Calculated properties

## CaPdAs [Pnma]
r²SCAN results
E_form: -1.05 eV/atom

## LaLuS₃ [No. 62]
HSE06 results
calculated Eg^dir: 3.45 eV